Computed values

Within HSE06, Co_Si in sinoite (Si2N2O) (charge -1, spin 2, about C1 symmetry, nucleus: Co with 1 O at 1.79 Å and 3 N at 1.88 Å, part of the defect and with the most spin) (remark: transition-metal guests' couplings missed their lab check; the orbital term is left out, and may be large) is found to have a principal ⁵⁹Co hyperfine value (smallest in size) of -59.1 MHz, a principal ⁵⁹Co hyperfine value (middle in size) of -143 MHz, a principal ⁵⁹Co hyperfine value (largest in size) of -210 MHz and a core-polarization part of the isotropic ⁵⁹Co hyperfine coupling of -191 MHz.